With HSE06, we obtain for a (0 1 0)-oriented HOSY surface (space group P21/m, monoclinic) (d_slab = 5.8 Å) a surface energy γ of 0.77 J m-2.

Calculations on Al4As2CdSb2Se (space group Pm, monoclinic) with B1WC yield a threshold energy for strong absorption (10 per micrometer) of 2.865 eV, a 589 nm reflectivity of 29.86 %, a refractive index at 589 nm of 3.407, an imaginary part of the refractive index at 589 nm of 0.091, a refractive index at 193 nm of 1.414 and an imaginary part of the refractive index at 193 nm of 2.666.

Calculations on the (10-10) surface of Cd5ZnS2Se4 (space group P31m) (12.6 Å film) with Stillinger-Weber (force field) yield a surface energy γ of 0.85 J m-2.

With r²SCAN, we obtain for a Fe(Co) center (8-fold site) in Co4Sc3Ta (space group P4/mmm, tetragonal) (1/16 substitution) (remark: doubtful: the cell isn't fully relaxed) a density of states within about 0.4 eV of the Fermi energy of 0.465 states/eV per atom, a spin polarization ratio near the Fermi energy of 44.96 %, a net spin magnetic moment per cell of 10.06 μB and a maximum local spin moment of 2.104 μB.